fluorite-type PtAl₂, +2.4% (110) biaxial strain by r2SCAN → density of electronic states g(E) within roughly 0.2 eV on either side of the Fermi level 0.381 states/eV per atom, ⟨vF⟩ 10.13 10⁵ m/s, polarization-averaged intraband plasma energy 8.049 eV, ⟨ρλ⟩ (orientational average) 8.300 10⁻¹⁶ Ω m², E_strain 9.623 meV/atom, avg. in-plane stress (+ = tension) 3.275 GPa
TaMo2 in Fmmm by LDA → density of electronic states g(E) within roughly 0.2 eV on either side of the Fermi level 0.494 states/eV per atom, ⟨vF⟩ 8.130 10⁵ m/s
anti-CdI2-type Ta₂C, uniaxial strain ∥ [0001]: +3%, transverse dimensions constant by r2SCAN → density of electronic states g(E) within roughly 0.2 eV on either side of the Fermi level 0.226 states/eV per atom, E_strain 19.17 meV/atom, uniaxial stress σ (positive in tension) 14.25 GPa
CoCuAl₂ in #225 by LDA → density of electronic states g(E) within roughly 0.2 eV on either side of the Fermi level 0.489 states/eV per atom, ⟨vF⟩ 5.764 10⁵ m/s, Voigt–Reuss–Hill shear modulus 73.42 GPa, modulus of elasticity (Hill average) 193.3 GPa, single-crystal elastic constant C11 218.1 GPa, single-crystal elastic constant C12 153.8 GPa
NbMo in #221 by LDA → density of electronic states g(E) within roughly 0.2 eV on either side of the Fermi level 0.565 states/eV per atom, ⟨vF⟩ 8.795 10⁵ m/s, Voigt–Reuss–Hill shear modulus 90.22 GPa, modulus of elasticity (Hill average) 240.8 GPa, νH 0.334, isotropic aggregate VP 6.066 km/s
InAuPdGe in #156 by PBE → density of electronic states g(E) within roughly 0.2 eV on either side of the Fermi level 0.408 states/eV per atom, ⟨vF⟩ 8.103 10⁵ m/s
NaAg₂ in #227, +1.5% (001) biaxial strain, out-of-plane dimension fixed by r2SCAN → density of electronic states g(E) within roughly 0.2 eV on either side of the Fermi level 0.276 states/eV per atom, polarization-averaged intraband plasma energy 6.125 eV, ħω_p,ab 6.134 eV, Drude plasma frequency for light polarized along c 6.107 eV, ⟨ρλ⟩ (orientational average) 13.64 10⁻¹⁶ Ω m², bulk resistivity × MFP, basal plane 13.55 10⁻¹⁶ Ω m²
TaRhCoAl in #99 by WC → density of electronic states g(E) within roughly 0.2 eV on either side of the Fermi level 0.634 states/eV per atom, ⟨vF⟩ 4.264 10⁵ m/s
HfTa₂C₃ in #164 by LDA → density of electronic states g(E) within roughly 0.2 eV on either side of the Fermi level 0.269 states/eV per atom
hcp Ag in #194 by WC → density of electronic states g(E) within roughly 0.2 eV on either side of the Fermi level 0.281 states/eV per atom
CsCl-type LiAg in #221 by PBE → density of electronic states g(E) within roughly 0.2 eV on either side of the Fermi level 0.292 states/eV per atom, ⟨vF⟩ 9.392 10⁵ m/s, polarization-averaged intraband plasma energy 7.489 eV, ⟨ρλ⟩ (orientational average) 9.917 10⁻¹⁶ Ω m²
γ-VH₂ in #225 by r2SCAN → density of electronic states g(E) within roughly 0.2 eV on either side of the Fermi level 0.463 states/eV per atom, ⟨vF⟩ 3.501 10⁵ m/s
TiTaCu2 in P-6m2 by LDA (VWN) → density of electronic states g(E) within roughly 0.2 eV on either side of the Fermi level 1.023 states/eV per atom, ⟨vF⟩ 2.663 10⁵ m/s
CuWAl₆ in #123 by r2SCAN → density of electronic states g(E) within roughly 0.2 eV on either side of the Fermi level 0.580 states/eV per atom, Voigt–Reuss–Hill shear modulus 31.00 GPa, modulus of elasticity (Hill average) 85.86 GPa, single-crystal elastic constant C11 172.2 GPa, single-crystal elastic constant C12 122.2 GPa, single-crystal elastic constant C13 85.58 GPa
ScIrSi₃ in #107 by PBE → density of electronic states g(E) within roughly 0.2 eV on either side of the Fermi level 0.318 states/eV per atom
gamma-TiAl, uniaxial strain ∥ [110]: -2.4% by r2SCAN → density of electronic states g(E) within roughly 0.2 eV on either side of the Fermi level 0.803 states/eV per atom, ⟨vF⟩ 4.080 10⁵ m/s, polarization-averaged intraband plasma energy 5.072 eV, ⟨ρλ⟩ (orientational average) 8.980 10⁻¹⁶ Ω m², E_strain 3.685 meV/atom, uniaxial stress σ (positive in tension) -2.750 GPa